Calculated properties

We ran DFT-PBEsol on Al2GaZr (P4/mmm, No. 123) and found that its net magnetization is 0.00 μ_B/atom.
When hexagonal PbPt is calculated with DFT-r2SCAN, the calculated Eg is 0.00 eV.
When Li2HgSiO4 (Pc) is calculated with DFT-r2SCAN, the incompressibility is 81 GPa.
When MgAg2SiSe3S (Cm, No. 8) is calculated with HSE06 with spin-orbit coupling where it matters, averaged at 300 K, over all directions, the ⟨mh*⟩ (HSE06) is 0.96 mₑ.
We ran DFT-r2SCAN on Ga6PtK (P4/nbm, No. 125) and found that its theoretical density is 6.22 g/cm3, its formation energy ΔEcp relative to the most competing phases is 153 meV/atom, its cohesion energy is 3.16 eV atom⁻¹ and its DOS at the Fermi level is 0.42 per eV per atom.
When Zr3Ru4Al12 (Cmcm) is calculated with DFT-r2SCAN, the formation enthalpy is -0.69 eV atom⁻¹.
We ran r²SCAN+rVV10 on Zr3Ba3KO8F3 (P4/nmm, No. 129) (no spin) and found that its calculated direct band gap is 4.02 eV.
We ran DFT-r2SCAN on Rb3AgMg4(PO4)4·4H2O (P1, No. 1) and found that its V/N is 11.3 Å^3/atom.
When VBi6O12 (R-3, No. 148) is calculated with DFT-r2SCAN, the formation enthalpy is -1.43 eV atom⁻¹.
When Ba3Ge2Bi3O3H3 (C2/m, No. 12) is calculated with DFT-HSE06, the calculated Eg is 0.27 eV.
When MgSe (zinc blende, F-43m) is measured, the band gap is 4.05 eV (300 K). We ran QSGW on rock salt MgSe (Fm-3m, No. 225) and found that its minimum vertical gap Eg,dir in qsGW is 4.75 eV.
We ran DFT-HSE06 on ScAlSeS2 (Cmc21) and found that its calculated Eg is 2.65 eV.
We ran DFT-r2SCAN on the (10-10) surface of FeTa2N3 (P63/mmc) and found that its WF is 4.20 eV.
When Tl2Nb5Te2 (P4/mmm, No. 123) is calculated with a learned potential, on slabs that it relaxed and DFT didn't, the ⟨γ⟩_Wulff (MLIP-relaxed slabs, not DFT-relaxed) is 0.71 J m⁻², the fractional contribution of the dominant facet family to the Wulff surface area, using MLFF-relaxed rather than DFT-relaxed slabs is 61 %, the equilibrium crystal shape (ECS) flatness (slabs relaxed by ML potential, not DFT) is 3.02, the equilibrium morphology elongation (slabs optimised with an ML potential, not with DFT) is 1 and the ECS sphericity from MLFF-relaxed slabs without DFT relaxation is 0.73.
We ran band alignment (HSE06, as a correction to r²SCAN+rVV10) on the (010) surface plane of MgLi2GeSe4 (Pmn21, No. 31) (against: water) and found that its height of the HSE06 conduction band edge above the water reduction level at pH 7 is 0.63 eV, its band-edge overpotential for oxygen evolution χ(O₂) at pH 7 (HSE06) is 0.99 eV and its lower of the HER and OER driving forces at pH 7 for the most stable facet (HSE06) is 0.63 eV.
We ran DFT-HSE06 on Rh2GaAs (P21) and found that its calculated Eg is 0.00 eV.
When Ti2BN (P63/mmc) is calculated with RPA on RPBE's orbitals, for r²SCAN's lowest face, the surface energy in the random phase approximation is 2.69 J m⁻².
When Ta2Zr2C3N (R-3m, No. 166) is calculated with DFT-r2SCAN, the formation enthalpy is -1.12 eV atom⁻¹.
We ran DFT-r2SCAN on VTi3C3N (Pm-3m, No. 221) and found that its net magnetization is 0.00 μ_B/atom.
We ran DFT-r2SCAN on BeCo47Si23B (Pm, No. 6) and found that its incompressibility is 231 GPa.
When Sn4Ga2In2Ba5Br2 (R-3m, No. 166) is calculated with r²SCAN+rVV10, the cohesion energy is 3.66 eV atom⁻¹ and the DOS at the Fermi level is 0.134 per eV per atom.
We ran DFT-PBEsol on IrB (Cmcm, No. 63) and found that its V/N is 11.1 Å^3/atom.
When CuTi11O24 (C222) is calculated with r²SCAN+U, the formation enthalpy is -3.02 eV atom⁻¹.
We ran DFT-r2SCAN on Au6V9Nb3C8 (P31m, No. 157) and found that its V/N is 12.5 Å^3/atom.